Within DFT-PBEsol, a Sn substitutional on Au (SnAu) in AuPO4 (space group C2/c) (1/6 substitution) is found to have a calculated occupied-unoccupied gap of 0.445 eV.

Neutral Pb on the Te site (PbTe) (site 3 of 4) in Pb5SnS2Te4 (space group Pm) (24-atom host supercell) was studied in MS-B86bl (remark: doubtful: the moment doesn't fit the electron count, so bands are partly filled on this k-mesh), where its calculated occupied-unoccupied gap equals 0.000 eV.